crystal & functional & remark & electron barrier [eV] & hole barrier [eV] \\
\hline
Pm-3m TbZn(110) on Fm-3m SrF2(111) & r2SCAN+rVV10 with HSE06 band edges & this method failed a lab check: a barrier's change between two metals on one substrate; 4f levels left out & 2.34 & 6.73 \\
TaMoN(001) on AlSb(100) & r2SCAN+rVV10 with HSE06 band edges & this method failed a lab check: a barrier's change between two metals on one substrate & 1.03 & 0.53 \\